First-principles data

| Crystal | Case | Method | Remark | Bader charge of C (ground state) [e] | Bader charge of C (with the core hole, counting its charge) [e] | Adsorbate's gain of Bader electrons with the core hole (which overstates the charge transfer) |
|---|---|---|---|---|---|---|
| amorphous SiO₂ with 4.1 Si-CH₃ groups/nm² | C atom (in a molecule with no bond to the surface; bonded to N and 2 C; C-N 1.36 Å, C-C 1.39 to 1.41 Å) of intact adsorbed benzotriazole, θ = 0.69 nm⁻² | r2SCAN on r2SCAN+rVV10 geometries | one small patch, and a learned potential made the glass | 0.35 | -0.80 | 0.08 |